At the r2SCAN meta-GGA level, orthorhombic Hf$_{3}$InP (space group Cmcm) (uniaxial [010] strain of +0.8%) shows a longest distance from Hf to its first shell of neighbours of 2.506 Å.

According to r2SCAN+D3(BJ), monoclinic hafnium triselenide (space group P2$_{1}$/m) (-1% isotropic strain within the (001) plane) has a longest distance from Hf to its first shell of neighbours of 2.847 Å and a strain normal to the (001) plane of 0.477 %.

According to DFT (PBEsol), HfZrO2Se2 (space group Pmm2) (at 2 GPa) has a longest distance from Hf to its first shell of neighbours of 1.965 Å and a change in volume of -1.888 %.